formula	symmetry	method	energy difference E(lowest other structure found) − E(crystal) with both relaxed by an ML potential instead of DFT [meV per atom]
Hg$_2$SeS	I-42d	a learned potential	0.0